First-principles data

Crystal, Functional, Remark, Result
"amorphous ZnO-Ga2O3-In2O3 (14.9 mol% Ga2O3 and 14.9 mol% In2O3, balance ZnO)", r2SCAN+rVV10, a learned potential made the glass; this method failed its lab check; its conductivities tend to be low, thermal conductivity at 100 K from Allen-Feldman theory 0.447 W m⁻¹ K⁻¹; thermal conductivity at 150 K from Allen-Feldman theory 0.572 W m⁻¹ K⁻¹; thermal conductivity at 200 K from Allen-Feldman theory 0.655 W m⁻¹ K⁻¹; thermal conductivity at 250 K from Allen-Feldman theory 0.711 W m⁻¹ K⁻¹; thermal conductivity at 400 K from Allen-Feldman theory 0.796 W m⁻¹ K⁻¹; thermal conductivity at 500 K from Allen-Feldman theory 0.821 W m⁻¹ K⁻¹
amorphous Ta2O5-TiO2 (molar ratio 33.3:66.7), r2SCAN+rVV10, a learned potential made the glass; this method failed its lab check; its conductivities tend to be low, thermal conductivity at 100 K from Allen-Feldman theory 0.400 W m⁻¹ K⁻¹; thermal conductivity at 150 K from Allen-Feldman theory 0.564 W m⁻¹ K⁻¹; thermal conductivity at 200 K from Allen-Feldman theory 0.685 W m⁻¹ K⁻¹; thermal conductivity at 250 K from Allen-Feldman theory 0.775 W m⁻¹ K⁻¹; thermal conductivity at 400 K from Allen-Feldman theory 0.926 W m⁻¹ K⁻¹; thermal conductivity at 500 K from Allen-Feldman theory 0.975 W m⁻¹ K⁻¹
amorphous Te47Se27Sb18As8, r2SCAN+rVV10, a learned potential made the glass; this method failed its lab check; its conductivities tend to be low, thermal conductivity at 600 K from Allen-Feldman theory 0.145 W m⁻¹ K⁻¹
"amorphous Al2O3-La2O3-Y2O3 (18 mol% La2O3 and 18 mol% Y2O3, balance Al2O3)", r2SCAN+rVV10, a learned potential made the glass; this method failed its lab check; its conductivities tend to be low, thermal conductivity at 100 K from Allen-Feldman theory 0.419 W m⁻¹ K⁻¹; thermal conductivity at 150 K from Allen-Feldman theory 0.608 W m⁻¹ K⁻¹; thermal conductivity at 200 K from Allen-Feldman theory 0.748 W m⁻¹ K⁻¹; thermal conductivity at 250 K from Allen-Feldman theory 0.850 W m⁻¹ K⁻¹; thermal conductivity at 400 K from Allen-Feldman theory 1.02 W m⁻¹ K⁻¹; thermal conductivity at 500 K from Allen-Feldman theory 1.07 W m⁻¹ K⁻¹
amorphous Se55Te22In16As7, r2SCAN+rVV10, a learned potential made the glass; this method failed its lab check; its conductivities tend to be low, thermal conductivity at 100 K from Allen-Feldman theory 0.139 W m⁻¹ K⁻¹; thermal conductivity at 150 K from Allen-Feldman theory 0.146 W m⁻¹ K⁻¹; thermal conductivity at 200 K from Allen-Feldman theory 0.149 W m⁻¹ K⁻¹; thermal conductivity at 250 K from Allen-Feldman theory 0.150 W m⁻¹ K⁻¹; thermal conductivity at 400 K from Allen-Feldman theory 0.152 W m⁻¹ K⁻¹; thermal conductivity at 500 K from Allen-Feldman theory 0.152 W m⁻¹ K⁻¹
amorphous GeO2-doped SiO2 (5 mol% GeO2), r2SCAN+rVV10, a learned potential made the glass; the cells have voids; this method failed its lab check; its conductivities tend to be low, thermal conductivity at 100 K from Allen-Feldman theory 0.467 W m⁻¹ K⁻¹; thermal conductivity at 150 K from Allen-Feldman theory 0.641 W m⁻¹ K⁻¹; thermal conductivity at 200 K from Allen-Feldman theory 0.760 W m⁻¹ K⁻¹; thermal conductivity at 250 K from Allen-Feldman theory 0.846 W m⁻¹ K⁻¹; thermal conductivity at 400 K from Allen-Feldman theory 0.999 W m⁻¹ K⁻¹; thermal conductivity at 500 K from Allen-Feldman theory 1.06 W m⁻¹ K⁻¹
amorphous Ga30Si11Te59, r2SCAN+rVV10, a learned potential made the glass; this method failed its lab check; its conductivities tend to be low, thermal conductivity at 100 K from Allen-Feldman theory 0.131 W m⁻¹ K⁻¹; thermal conductivity at 150 K from Allen-Feldman theory 0.138 W m⁻¹ K⁻¹; thermal conductivity at 200 K from Allen-Feldman theory 0.140 W m⁻¹ K⁻¹; thermal conductivity at 250 K from Allen-Feldman theory 0.141 W m⁻¹ K⁻¹; thermal conductivity at 400 K from Allen-Feldman theory 0.143 W m⁻¹ K⁻¹; thermal conductivity at 500 K from Allen-Feldman theory 0.143 W m⁻¹ K⁻¹
amorphous SnO2-WO3-In2O3 (molar ratio 76:19.8:4.2), r2SCAN+rVV10, a learned potential made the glass; this method failed its lab check; its conductivities tend to be low, thermal conductivity at 600 K from Allen-Feldman theory 0.731 W m⁻¹ K⁻¹
amorphous Nb2O5-doped Ta2O5 (24 mol% Nb2O5), r2SCAN+rVV10, a learned potential made the glass; this method failed its lab check; its conductivities tend to be low, thermal conductivity at 600 K from Allen-Feldman theory 0.810 W m⁻¹ K⁻¹
amorphous In92W8 oxide, r2SCAN+rVV10, a learned potential made the glass; this method failed its lab check; its conductivities tend to be low, thermal conductivity at 600 K from Allen-Feldman theory 0.880 W m⁻¹ K⁻¹
amorphous C92H8 at 2.359 g/cm³, r2SCAN+rVV10, a learned potential made the glass; this method failed its lab check; its conductivities tend to be low, thermal conductivity at 100 K from Allen-Feldman theory 0.438 W m⁻¹ K⁻¹; thermal conductivity at 150 K from Allen-Feldman theory 0.805 W m⁻¹ K⁻¹; thermal conductivity at 200 K from Allen-Feldman theory 1.17 W m⁻¹ K⁻¹; thermal conductivity at 250 K from Allen-Feldman theory 1.50 W m⁻¹ K⁻¹; thermal conductivity at 400 K from Allen-Feldman theory 2.22 W m⁻¹ K⁻¹; thermal conductivity at 500 K from Allen-Feldman theory 2.51 W m⁻¹ K⁻¹
amorphous Si0.08B0.23C0.43H0.26 (ρ = 2.093 g/cm³), r2SCAN+rVV10, a learned potential made the glass; this method failed its lab check; its conductivities tend to be low, thermal conductivity at 100 K from Allen-Feldman theory 0.357 W m⁻¹ K⁻¹; thermal conductivity at 150 K from Allen-Feldman theory 0.574 W m⁻¹ K⁻¹; thermal conductivity at 200 K from Allen-Feldman theory 0.756 W m⁻¹ K⁻¹; thermal conductivity at 250 K from Allen-Feldman theory 0.902 W m⁻¹ K⁻¹; thermal conductivity at 400 K from Allen-Feldman theory 1.18 W m⁻¹ K⁻¹; thermal conductivity at 500 K from Allen-Feldman theory 1.28 W m⁻¹ K⁻¹